DFT results

compound  space group  system  theory  remark  result
CrNbSe₅  P2₁/m  -  r2SCAN+rVV10  -  exfoliation energy 27.4 meV/Å^2; exfoliation energy per unit area without the van der Waals term 8.6 meV/Å^2
Fe3Zn  P42/mcm  -  DFT (r2SCAN)  -  enthalpy of formation 0.01 eV per atom
strontium fluoroberyllate (SrBeF₄)  P2₁/c  -  hybrid DFT (HSE06)  -  calculated lowest direct bandgap 9.99 eV
fluorite-type CoSi2  Fm-3m  -  DFT (r2SCAN)  -  root-mean-square band velocity at E_F 7.98 10⁵ m/s
manganese monosilicide (MnSi)  Pnma  (010) surface  DFT (r2SCAN)  -  work function φ 4.06 eV
AgZn2AlTe4  Pmn21  -  DFT (r2SCAN)  -  total magnetic moment per atom 0.00 Bohr magnetons per atom
AgCdAlTe₃  Cm  -  hybrid DFT (HSE06)  -  calculated band gap 1.33 eV
Ba₂Sr₂Bi₂I  R3̄m  -  r2SCAN+rVV10  -  density ρ 5.41 g/cc; cohesive energy of the solid 3.39 eV per atom; density of states at the Fermi level 0.406 per eV per atom
K₂Zn₃H₈  Pc  -  DD-r2SCANH with spin-orbit coupling  -  DD-r²SCANH E_g(min. direct) − E_g(fundamental) 0.03 eV
PtCd4  Im-3m  (211) surface  DFT (r2SCAN)  on (211), O next to Cd, H to Pt  r2SCAN H₂O* dissociation barrier 0.41 eV; r2SCAN TS energy for H₂O dissociation relative to the gas-phase molecule and clean surface -0.02 eV; E_FS(H₂O dissociation, adjacent fragments, r²SCAN) -0.76 eV
Ac2PtN3  Immm  -  r2SCAN+rVV10  -  enthalpy of formation -1.01 eV per atom
FeCo₂  Fmmm  -  DFT (r2SCAN)  -  total magnetic moment per atom 2.19 Bohr magnetons per atom
Ca₈Ga₁₅AlO₃₂  Pm  -  DFT (r2SCAN)  -  G-modulus 104 GPa; Young's modulus of elasticity 264 GPa
Na₅CuP₂  P6₃/mmc  neutral Cu vacancy (V_Cu), Cu-rich  DFT (r2SCAN)  -  defect formation enthalpy ΔH_f 0.94 eV
KBa₅Po(BO₃)₃  Iba2  -  hybrid DFT (HSE06)  -  calculated lowest direct bandgap 1.56 eV; calculated band gap in the presence of spin-orbit coupling 1.44 eV; density ρ 5.11 g/cc; formation energy ΔE_cp relative to the most competing phases 43 meV atom⁻¹
Ti4Sb2O  I4/mmm  -  DFT (r2SCAN)  -  maximum local magnetic moment 0.86 μ_B; saturation magnetization 0.00 T; absolute spin polarisation at the Fermi level 1 %; FM stabilisation energy against the most favourable competing order -42 meV per magnetic atom
Y5Ge4Se14  P1  -  r2SCAN+rVV10  -  atomic volume 24.4 Å³ per atom
Li₃CuGa₄Si₈O₂₄(102̄)  C2  -  DFT (r2SCAN)  -  surface energy per unit area 1.33 J m-2
BeB₁₂H₁₂  C2/c  -  DFT (r2SCAN)  -  bulk modulus B 11 GPa
Ac₂IrN₃(101)  Immm  -  r2SCAN+rVV10  -  work function φ 1.97 eV
rhenium tribromide (ReBr₃)  P2₁/m  -  hybrid DFT (HSE06)  -  calculated band gap 1.53 eV
Sr2Cu(BO3)2  P21/c  -  hybrid DFT (HSE06)  -  calculated lowest direct bandgap 4.32 eV
MgRu₃Os₃Al₂Si₇  P1̄  -  hybrid DFT (HSE06)  -  calculated band gap 0.88 eV
Cu₂SiO₃  P4̄2m  -  hybrid DFT (HSE06)  -  total magnetic moment per atom 0.00 Bohr magnetons per atom